Calculated properties

Compound & Space group & System & expt. & Functional & Remark & Result \\
\hline
Ti-Co-Cu compound Ti2CoCu & P4/mmm, #123 & - & - & GGA-PBE & - & DOS near E_F (about ±0.2 eV) 1.214 states/eV per atom; mean carrier speed at the Fermi energy 2.346 10⁵ m/s; spin polarization P close to the Fermi level 6.24 % \\
barium europium silicide BaEuSi4 & P-3m1, #164 & - & - & r²SCAN+rVV10 & - & DOS near E_F (about ±0.2 eV) 0.408 states/eV per atom; spin polarization P close to the Fermi level 28.74 %; maximum spin magnetic moment on a single atom 6.738 Bohr magnetons \\
Fe-Co-Ni compound FeCo2Ni & P4/mmm, #123 & - & - & GGA-PBEsol & - & DOS near E_F (about ±0.2 eV) 0.927 states/eV per atom; mean carrier speed at the Fermi energy 3.267 10⁵ m/s; spin polarization P close to the Fermi level -56.56 %; maximum spin magnetic moment on a single atom 2.607 Bohr magnetons \\
Li2PtGa & F-43m & -1.5% biaxial strain in the (110) plane & - & r²SCAN & - & DOS near E_F (about ±0.2 eV) 0.318 states/eV per atom; mean carrier speed at the Fermi energy 9.128 10⁵ m/s \\
cadmium lead copper oxide CdPb2CuO4 & P4mm, #99 & at 1 GPa & - & DFT-LDA & doubtful & DOS near E_F (about ±0.2 eV) 0.204 states/eV per atom \\
titanium aluminum nitride TiAlN2 & Pmmn, #59 & - & - & GGA-PBE & - & DOS near E_F (about ±0.2 eV) 0.265 states/eV per atom \\
hafnium niobium nitride HfNb4N5 & I4/mmm, #139 & - & - & r²SCAN & - & DOS near E_F (about ±0.2 eV) 0.349 states/eV per atom \\
MoP & P-6m2 & -1.5% biaxial strain in the (0001) plane & - & GGA-PBE & - & DOS near E_F (about ±0.2 eV) 0.374 states/eV per atom; mean carrier speed at the Fermi energy 6.411 10⁵ m/s; strain energy 8.123 meV per atom; half-trace of the in-plane stress tensor (compression negative) -5.893 GPa \\
Ni-Cu-Al compound NiCuAl & I-4m2, #119 & - & - & GGA-PBEsol & - & DOS near E_F (about ±0.2 eV) 0.556 states/eV per atom; mean carrier speed at the Fermi energy 6.915 10⁵ m/s \\
GeSc2Se2Te2 & - & two-dimensional (2D) nanosheet, -1% biaxial strain in its plane & - & DFT-LDA & - & DOS near E_F (about ±0.2 eV) 0.296 states/eV per atom \\
rock-salt hafnium carbide & Fm-3m, #225 & +1% biaxial strain in the (110) plane & - & GGA-PBE & - & DOS near E_F (about ±0.2 eV) 0.141 states/eV per atom; strain energy 3.973 meV per atom; half-trace of the in-plane stress tensor (compression negative) 5.097 GPa \\
InGa2N2As & P3m1, #156 & -1% biaxial strain in the (11-20) plane & - & GGA-PBEsol & - & DOS near E_F (about ±0.2 eV) 0.114 states/eV per atom; strain energy 2.034 meV per atom; half-trace of the in-plane stress tensor (compression negative) -2.083 GPa \\
ScPSe2Te2 & P-6m2, #187 & - & - & LDA+SOC & - & DOS near E_F (about ±0.2 eV) 0.623 states/eV per atom \\
Mg-Mo-Al compound MgMo4Al & C2/m, #12 & +2.4% biaxial strain in the (001) plane & - & GGA-PBE & - & DOS near E_F (about ±0.2 eV) 0.770 states/eV per atom \\
Al-Cu compound Al2Cu & P-3m1, #164 & - & - & revTPSS & - & DOS near E_F (about ±0.2 eV) 0.244 states/eV per atom; mean carrier speed at the Fermi energy 10.02 10⁵ m/s \\
RuIrGeSi & P4mm & -0.5% biaxial strain in the (001) plane & - & optB88-vdW & - & DOS near E_F (about ±0.2 eV) 0.501 states/eV per atom; mean carrier speed at the Fermi energy 4.708 10⁵ m/s; strain energy 0.597 meV per atom; half-trace of the in-plane stress tensor (compression negative) -1.651 GPa \\
vanadium diselenide (VSe2) & - & two-dimensional (2D) nanosheet, +1% biaxial strain in its plane & - & GGA-PBEsol & not the ground state & DOS near E_F (about ±0.2 eV) 0.653 states/eV per atom; spin polarization P close to the Fermi level -11.66 %; maximum spin magnetic moment on a single atom 0.381 Bohr magnetons; strain energy 1.650 meV per atom; mean in-plane 2D stress (positive = tensile) 0.876 N/m \\
δ-hafnium nitride & - & - & shear modulus = 141 GPa (isotropic average), Young's modulus = 464 GPa (NaCl type), C11 = 679 GPa (rock salt), C12 = 119 GPa (rock salt) & GGA-PBE & - & DOS near E_F (about ±0.2 eV) 0.302 states/eV per atom; mean carrier speed at the Fermi energy 10.99 10⁵ m/s; shear modulus (VRH average) 162.6 GPa; Young's modulus (Voigt–Reuss–Hill average) 406.2 GPa; elastic constant C11 584.9 GPa; elastic constant C12 112.2 GPa \\
alpha-lanthanum dicarbide & - & at 8 GPa & - & r²SCAN+D4 & - & DOS near E_F (about ±0.2 eV) 0.300 states/eV per atom; mean carrier speed at the Fermi energy 8.007 10⁵ m/s \\
Fe-Co-Ni compound Fe5Co4Ni & Cmmm, #65 & - & - & GGA-PBEsol & - & DOS near E_F (about ±0.2 eV) 0.983 states/eV per atom; spin polarization P close to the Fermi level -70.62 %; maximum spin magnetic moment on a single atom 2.699 Bohr magnetons \\
BaPbO2S & P4/mmm & on the lattice of BaSnO2S & - & PBE+D3 & doubtful & DOS near E_F (about ±0.2 eV) 0.202 states/eV per atom \\
half-Heusler ErNiSb & F-43m & - & - & DFT-LDA & - & DOS near E_F (about ±0.2 eV) 3.989 states/eV per atom; mean carrier speed at the Fermi energy 0.439 10⁵ m/s; spin polarization P close to the Fermi level -93.59 %; maximum spin magnetic moment on a single atom 2.579 Bohr magnetons \\
B2 CuSc & Pm-3m & - & - & WC & - & DOS near E_F (about ±0.2 eV) 0.655 states/eV per atom; mean carrier speed at the Fermi energy 4.993 10⁵ m/s \\
lithium silver gallium silicide LiAgGa2Si2 & P-3m1, #164 & - & - & GGA-PBEsol & - & DOS near E_F (about ±0.2 eV) 0.213 states/eV per atom \\